Calculated properties

r2SCAN gives a solute Ni atom at the [1-10] symmetric tilt CSL boundary Σ19(331) in FCC Cu (preferred segregation site, areal solute density 1/1.11 nm⁻²) a closest Ni-Cu separation at the solute atom of 2.43 angstrom, a Bader charge of the nickel solute of -0.09 e and a Voronoi volume of the Ni solute of 10.9 Å³.